Ta2O5–TeO2 glass (53.8 mol% Ta2O5, 46.2 mol% TeO2) by r2SCAN meta-GGA (remark: a learned potential made the glass) → static relative permittivity 20.3
La0.5Si0.39Mg0.11O1.15N0.33 glass by r2SCAN meta-GGA (remark: a learned potential made the glass) → static relative permittivity 17.9
amorphous In54Zn25Sn21 oxide by r2SCAN meta-GGA (remark: a learned potential made the glass) → static relative permittivity 16.8
Si0.63Al0.25Ba0.12O0.95N0.54 glass by r2SCAN meta-GGA (remark: a learned potential made the glass) → static relative permittivity 9.06
SnO2–Al2O3–ZnO glass (45.8 mol% SnO2, 20.5 mol% Al2O3, 33.7 mol% ZnO) by r2SCAN meta-GGA (remark: a learned potential made the glass) → static relative permittivity 12.6
Se50Si36S14 glass by r2SCAN meta-GGA (remark: a learned potential made the glass) → static relative permittivity 5.88
HfO2–MgO–La2O3 glass (66 mol% HfO2, 30.9 mol% MgO, 3.1 mol% La2O3) by r2SCAN meta-GGA (remark: a learned potential made the glass) → static relative permittivity 18.3
C38H24Si38 glass (2.109 g/cc) by r2SCAN meta-GGA (remark: a learned potential made the glass) → static relative permittivity 7.95
S62Ge38 glass by r2SCAN meta-GGA (remark: a learned potential made the glass) → static relative permittivity 8.51
Nb2O5–SiO2–TiO2 glass (25 mol% Nb2O5, 40 mol% SiO2, 35 mol% TiO2) by r2SCAN meta-GGA (remark: a learned potential made the glass) → static relative permittivity 14.4
La2O3–SiO2 glass (44.9 mol% La2O3, 55.1 mol% SiO2) by r2SCAN meta-GGA (remark: a learned potential made the glass) → static relative permittivity 16.8
SiO2–GeO2–P2O5 glass (70.1 mol% SiO2, 26.8 mol% GeO2, 3.1 mol% P2O5) by r2SCAN meta-GGA (remark: a learned potential made the glass) → static relative permittivity 4.34